- SnS2 (stannic sulfide), two-dimensional (2D) nanosheet: HSE06@PBE theoretical Eg^dir 2.630 eV